Formula, System, Method, Remark, Thermochemical threshold energy at 0 K [eV]
RuBr(CO)2⁻ + CO⁺ ion-pair channel of gas-phase RuBr(CO)3 under electron impact, -, PBE0-D3(BJ)//ωB97X-D3(BJ), not checked against measurements, 12.68
electron-attachment-induced fragmentation of vapor-phase CrOCl3 into CrOCl2⁻ and neutral Cl, -, ωB97M-V//ωB97X-D3(BJ), "not checked against measurements; unsure, as CCSD(T) disagrees", -1.08
the gas-phase dissociative electron attachment e⁻ + Sn(tBu)(NMe2)3 → Sn(NMe2)3⁻ + tBu, -, ωB97M-V//ωB97X-D3(BJ), not checked against measurements, -0.02
gas-phase reaction e + ZrCl4(OH2) → ZrCl3(OH2) + Cl⁺ + 2e, -, B2GP-PLYP-D3(BJ)//ωB97X-D3(BJ), not checked against measurements, 17.70
H⁻ + C2H4⁺ ion-pair channel of gas-phase C2H5 under electron impact, parent molecule: ethyl radical, r²SCAN-D4//ωB97X-D3(BJ), not checked against measurements, 11.25
the gas-phase dissociative ionization e⁻ + n-C4H10 → nBu⁺ (rearranged) + H + 2 e⁻, parent molecule: butane, PBE0-D3(BJ)//ωB97X-D3(BJ), -, 11.17
the gas-phase ion-pair formation e⁻ + SiOCl2 → SiOCl⁺ + Cl⁻ + e⁻, -, B2GP-PLYP-D3(BJ)//ωB97X-D3(BJ), not checked against measurements, 9.99
reaction NiCl2(AsH3)(g) + e⁻ → NiCl2⁻(g) + AsH3(g), -, PBE0-D3(BJ)//ωB97X-D3(BJ), not checked against measurements, -2.14
the gas-phase dissociative ionization e⁻ + SnCl4(OMe2) → SnCl3(OMe2) + Cl⁺ + 2 e⁻, -, ωB97M-V//ωB97X-D3(BJ), not checked against measurements, 16.46
gas-phase ion-pair formation e⁻ + Ru(CO)3(thf) → Ru(CO)3⁻ + THF⁺ + e⁻, thf: tetrahydrofuran, PBE0-D3(BJ)//ωB97X-D3(BJ), not checked against measurements, 8.47
O⁻ + RuOI⁺ ion-pair channel of gas-phase RuO2I under electron impact, -, ωB97M-V//ωB97X-D3(BJ), "not checked against measurements; unsure, as CCSD(T) disagrees; a ground state's spin is unsure; spin-contaminated", 12.10
gas-phase dissociative ionization e⁻ + SnMeCl3 → SnMeCl2⁺ + Cl + 2 e⁻, -, CCSD(T)//ωB97X-D3(BJ), not checked against measurements, 11.59
gas-phase ion-pair formation e⁻ + MeN=CH2 → CH2NCH2⁺ + H⁻ + e⁻, parent molecule: N-methylmethanimine, r²SCAN-D4//ωB97X-D3(BJ), not checked against measurements, 9.76
gas-phase dissociative electron attachment e⁻ + TiCl2(OEt) → TiCl(OEt)⁻ + Cl, -, PBE0-D3(BJ)//ωB97X-D3(BJ), not checked against measurements, 4.00
the gas-phase ion-pair formation e⁻ + Mo(C6H6)(CO) → Mo(CO)⁻ + C6H6⁺ + e⁻, -, r²SCAN-D4//ωB97X-D3(BJ), not checked against measurements; the double hybrid and the other functionals disagree; a ground state's spin is unsure, 10.73
gas-phase ion-pair formation e⁻ + SnCl2(py) → SnCl(py)⁺ + Cl⁻ + e⁻, py: pyridine, B2GP-PLYP-D3(BJ)//ωB97X-D3(BJ), not checked against measurements, 6.25